Simulation summary

HSE06 ΔSCF on r2SCAN geometries predicts that a Ga atom (neighbours O at 1.82, 1.84, 1.85 and 1.88 Å; nearest metal In at 3.09 Å) in a-In–Ga–Zn–O with cation ratio In:Ga:Zn = 4:1:1 (quenched structure 5, no defects) (remark: not checked against measurements; a learned potential made the glass) has an E$_B$(Ga 2p) − ⟨E$_B$(Ga 2p, defect-free film)⟩ of 0.08 eV.
HSE06 ΔSCF on r2SCAN geometries predicts that a Ga atom (with a share of the trapped electrons; neighbours O at 1.92, 1.92 and 1.93 Å; nearest metal Zn at 2.54 Å; 1.42 Å from the defect) at an O vacancy with one H 2.5 Å away (charge -1; as H on metal; the missing O was bonded to 2 Ga and 1 Zn; the metals nearest to the vacant site are Ga at 1.4 Å, Zn at 1.6 Å, Ga at 2.9 Å, Ga at 3.4 Å and Zn at 3.4 Å) in a-In–Ga–Zn–O with cation ratio In:Ga:Zn = 2:3:1 (remark: not checked against measurements; a learned potential made the glass; metals trap two of the electrons, and in HSE06 such forms are almost never as stable as charge +1; without the cell's charged background, about 0.2 eV higher per unit of positive charge) has an E$_B$(Ga 2p) − ⟨E$_B$(Ga 2p, defect-free film)⟩ of -0.80 eV.
r2SCAN ΔSCF gives a Ga atom (with a share of the trapped electrons; neighbours O at 1.90, 1.90 and 1.95 Å; nearest metal Ga at 2.56 Å; 1.46 Å from the defect) at an O vacancy with one H 2.9 Å away (charge -1; as H on metal; the missing O was bonded to 3 Ga; the metals nearest to the vacant site are Ga at 1.5 Å, Ga at 1.6 Å, Ga at 2.1 Å, Ga at 3.1 Å and Ga at 3.5 Å) in amorphous gallium zinc oxide with an atomic Ga:Zn ratio of 5:1 (remark: not checked against measurements; a learned potential made the glass; metals trap two of the electrons; without the cell's charged background, about 0.2 eV higher per unit of positive charge) an E$_B$(Ga 2p) − ⟨E$_B$(Ga 2p, defect-free film)⟩ of -0.38 eV.
HSE06 ΔSCF on r2SCAN geometries gives a Ga atom (with a share of the trapped electrons; neighbours O at 1.89, 1.91 and 1.91 Å; nearest metal In at 2.68 Å; 1.81 Å from the defect) at an O vacancy holding one H (charge -1; as H on metal; the missing O was bonded to 1 In, 2 Ga and 1 Zn; nearest metals Ga at 1.8 Å, In at 1.9 Å, Ga at 2.3 Å, Zn at 2.3 Å and Ga at 3.5 Å) in a-In–Ga–Zn–O with cation ratio In:Ga:Zn = 3:2:1 (remark: not checked against measurements; a learned potential made the glass; metals trap two of the electrons, and in HSE06 such forms are almost never as stable as charge +1; without the cell's charged background, about 0.2 eV higher per unit of positive charge) an E$_B$(Ga 2p) − ⟨E$_B$(Ga 2p, defect-free film)⟩ of -0.30 eV.
r2SCAN ΔSCF predicts that the metal atom (of those within 4 Å) whose 1s level changes most at interstitial H (charge +1) in a-In–Ga–Zn–O with cation ratio In:Ga:Zn = 2:1:1 (remark: not checked against measurements; a learned potential made the glass; without the cell's charged background, about 0.2 eV higher per unit of positive charge; some sites include a lasting rearrangement of the glass) has a mean Ga 2p core-level binding-energy shift over 7 Ga sites (relative to the Ga mean in the defect-free film) of 0.27 eV, a Ga 2p XPS binding-energy shift from the element's average in the defect-free film (lowest of 7 sites occupied by Ga) of -0.05 eV, a Ga 2p BE shift vs. the defect-free film's Ga mean (highest of 7 sites occupied by Ga) of 0.78 eV, a mean In 3d core-level binding-energy shift over 19 In sites (relative to the In mean in the defect-free film) of 0.19 eV, an In 3d XPS binding-energy shift from the element's average in the defect-free film (lowest of 19 sites occupied by In) of -0.18 eV and an In 3d BE shift vs. the defect-free film's In mean (highest of 19 sites occupied by In) of 0.65 eV.
HSE06 ΔSCF on r2SCAN geometries predicts that a Ga atom (neighbours O at 1.82, 1.84, 1.85 and 1.87 Å; nearest metal Ga at 3.01 Å; 2.05 Å from the defect) at an O vacancy (charge +2; the missing O was bonded to 1 In and 2 Ga; nearest metals Ga at 2.0 Å, Ga at 2.1 Å, In at 2.2 Å, Ga at 3.3 Å and Ga at 3.5 Å) in amorphous indium gallium oxide with an atomic In:Ga ratio of 1:2 (remark: not checked against measurements; a learned potential made the glass; without the cell's charged background, about 0.2 eV higher per unit of positive charge) has an E$_B$(Ga 2p) − ⟨E$_B$(Ga 2p, defect-free film)⟩ of 0.47 eV.
PBEsol ΔSCF on HSE06 geometries gives a Ga atom (bonded to 2 O at 1.83 to 1.85 Å and 2 N at 1.87 to 1.99 Å; bonded to the added N; 1.0 Å into the amorphous InGa3Zn2O8 from the interface) at an O vacancy with 2 N in place of 2 O beside it (charge 0; 0.2 Å into the amorphous InGa3Zn2O8 from the interface) in a stack of a-HfO$_2$/a-InGa$_3$Zn$_2$O$_8$ stack (remark: atoms' shifts narrowly missed their lab check; one small model of the interface; includes a wider rearrangement of the stack; atoms move off their sites) a ΔBE (Ga 2p, same atom, with defect minus without) of -0.36 eV, a Ga 2p initial-state shift referenced to the same atom without the defect of 0.04 eV and a contribution of final-state screening to the gallium 2p XPS shift compared with the same atom without the defect of -0.40 eV.
LAK ΔSCF on r2SCAN geometries gives a Ga atom (with a share of the trapped electrons; neighbours O at 1.85, 1.86 and 1.89 Å; nearest metal In at 2.53 Å; 3.61 Å from the defect) at interstitial H (charge -1; as a hydroxyl; nearest metals Ga at 2.5 Å, Ga at 2.7 Å, In at 2.7 Å, In at 2.7 Å and Zn at 2.8 Å) in a-In–Ga–Zn–O with cation ratio In:Ga:Zn = 1:4:1 (remark: not checked against measurements; a learned potential made the glass; metals trap two of the electrons, and in HSE06 such forms are almost never as stable as charge +1; includes a lasting rearrangement of the glass; without the cell's charged background, about 0.2 eV higher per unit of positive charge) an E$_B$(Ga 2p) − ⟨E$_B$(Ga 2p, defect-free film)⟩ of -0.34 eV.
HSE06 ΔSCF predicts that a Ga atom (bonded to 1 H at 1.80 Å and 4 N at 1.98 to 2.03 Å; bonded to the added H; 4.0 Å into the GaN from the interface at the N face (000-1) of GaN) at interstitial H (charge -1; 4.7 Å into the GaN from the interface at the N face (000-1) of GaN) in a stack of GaN/Si$_3$N$_4$ heterostructure formed on the polar surfaces of GaN (remark: atoms' shifts narrowly missed their lab check; one small model of the interface) has a Ga 2p core-level shift (CLS) from the mean binding energy inside the GaN in the absence of the defect of -0.60 eV.
PBEsol ΔSCF on HSE06 geometries predicts that a Ga atom (bonded to 3 N at 1.85 to 1.88 Å; 2.3 Å from the defect's centre; 1.0 Å into the GaN from the interface) at a Ga dangling bond (backed by three N) with added H (charge +2; 0.3 Å into the amorphous SiO2 from the interface) in a stack of SiO2 on GaN(1-100) (remark: atoms' shifts narrowly missed their lab check; one small model of the interface; the passivant doesn't stay bonded at the defect; a bond of the stack has broken; the defect has rebonded away from its first site; a final state kept from drawing electrons into an empty level) has a Ga 2p core-level shift (CLS) from the mean binding energy inside the GaN in the absence of the defect of 1.97 eV, an initial-state contribution to the Ga 2p core-level shift relative to the mean line position inside defect-free GaN of 1.99 eV and a core-hole screening term in the gallium 2p photoemission shift from the mean line inside the GaN before the defect is introduced of -0.02 eV.
HSE06 ΔSCF on r2SCAN geometries predicts that a Ga atom (with a share of the trapped electrons; neighbours O at 1.85, 1.92 and 1.94 Å; nearest metal Zn at 2.43 Å; 1.47 Å from the defect) at an O vacancy with one H 2.8 Å away (charge -1; as H on metal; the missing O was bonded to 2 Ga and 1 Zn; the metals nearest to the vacant site are Ga at 1.5 Å, Zn at 1.9 Å, Ga at 2.1 Å, Zn at 3.3 Å and Ga at 3.4 Å) in amorphous gallium zinc oxide with an atomic Ga:Zn ratio of 1:1 (remark: not checked against measurements; a learned potential made the glass; metals trap two of the electrons; without the cell's charged background, about 0.2 eV higher per unit of positive charge) has an E$_B$(Ga 2p) − ⟨E$_B$(Ga 2p, defect-free film)⟩ of -0.65 eV.
r2SCAN ΔSCF on HSE06 geometries gives a Ga atom (bonded to 4 As at 2.44 to 2.49 Å; 2.5 Å from the defect's centre; 6.3 Å into the Al0.25Ga0.75As from the interface) at interstitial H (charge -1; 4.8 Å into the Al0.25Ga0.75As from the interface) in a stack of pseudomorphic Al0.25Ga0.75As on GaAs(001) (remark: atoms' shifts narrowly missed their lab check; one small model of the interface; the alloy is an ordered stand-in; includes this model's interface dipole) a Ga 2p core-level shift (CLS) from the mean binding energy inside the GaAs in the absence of the defect of -0.31 eV.
HSE06 ΔSCF predicts that a Ga atom (bonded to 1 S at 2.28 Å and 3 As at 2.49 to 2.54 Å; bonded to the added S; 2.5 Å into the In0.5Ga0.5As from the interface) at an As dangling bond (backed by one As, one Ga and one In) with S in place of the As (charge -2; 1.0 Å into the In0.5Ga0.5As from the interface) in a stack of Al2O3 on As-terminated In0.5Ga0.5As(001) (remark: atoms' shifts narrowly missed their lab check; one small model of the interface; the alloy is an ordered stand-in; includes a wider rearrangement of the stack) has a ΔBE (Ga 2p, same atom, with defect minus without) of -0.60 eV.
PBEsol ΔSCF on r2SCAN geometries gives Be on the Ga site (Be$_\text{Ga}$) in CuAu-I ordered In$_{0.5}$Ga$_{0.5}$As in P$\bar{4}$m2 (In and Ga in alternate (001) planes (the real alloy is mostly random), charge -1, atom: Ga with 4 As at 2.47 to 2.49 Å, 4.1 Å from the defect) (remark: such values missed their lab check, which had only other elements; one k-point can split like atoms by about 0.3 eV) a Ga 2p BE shift vs. pristine crystal of -0.22 eV.
HSE06 ΔSCF on r2SCAN geometries predicts that a Ga atom (neighbours O at 1.79, 1.85 and 2.00 Å; H at 1.52 Å; nearest metal Ga at 3.18 Å; 1.52 Å from the defect) at an O vacancy holding one H (charge -1; as H on metal; the missing O was bonded to 1 In and 2 Ga; nearest metals Ga at 1.8 Å, In at 2.1 Å, Ga at 2.1 Å, Ga at 3.4 Å and Ga at 3.6 Å) in amorphous indium gallium oxide with an atomic In:Ga ratio of 1:5 (remark: not checked against measurements; a learned potential made the glass; metals trap two of the electrons, and in HSE06 such forms are almost never as stable as charge +1; without the cell's charged background, about 0.2 eV higher per unit of positive charge) has an E$_B$(Ga 2p) − ⟨E$_B$(Ga 2p, defect-free film)⟩ of -1.06 eV.
LAK ΔSCF on r2SCAN geometries predicts that a Ga atom (neighbours O at 1.80, 1.88, 1.89 and 1.92 Å; nearest metal Ga at 3.04 Å) in amorphous In-Ga-Zn oxide (In:Ga:Zn = 1:2:1) (defect-free, quenched sample 5) (remark: not checked against measurements; a learned potential made the glass) has an E$_B$(Ga 2p) − ⟨E$_B$(Ga 2p, defect-free film)⟩ of 0.54 eV.